When Ga substituting for As near the pseudomorphic In0.5Ga0.5As/InP(001) interface (1.0 angstroms inside the In0.5Ga0.5As from interface 1, at a site with 1 Ga and 3 In bonds) is calculated with HISS (remark: one site in one model; one charge is only metastable; the same calculation in HSE06 missed its lab check), the energy of the -1/-2 transition level relative to the valence-band edge of In0.5Ga0.5As is 1.02 eV.
When the N-decorated V_O near the interface between Al2O3 and cation-terminated In0.5Ga0.5As(001) (0.1 Å deep in In0.5Ga0.5As, from interface 1 at its cation-terminated top (001) face bordering Al2O3) is calculated with r²SCAN (remark: one site in one model; one charge is only metastable; includes a wider rearrangement of the stack; the same calculation in HSE06 missed its lab check), the energy of the +1/0 transition level relative to the valence-band edge of In0.5Ga0.5As is 0.29 eV and the energy of the +1/-1 transition level relative to the valence-band edge of In0.5Ga0.5As is 0.20 eV.